First-principles data

r2SCAN gives tetragonal LiNi2P2 in I4/mmm, tetragonal a magnetization M of 0.00 Bohr magnetons per atom.
PBEsol predicts that orthorhombic VNiB in Pnma, orthorhombic has a magnetization M of 0.00 Bohr magnetons per atom.
PBEsol predicts that trigonal TaCo3Ga2 in P-3m1, trigonal has a magnetization M of 0.33 Bohr magnetons per atom.
r²SCAN+rVV10 predicts that orthorhombic SiP in Cmc21 has a magnetization M of 0.00 Bohr magnetons per atom.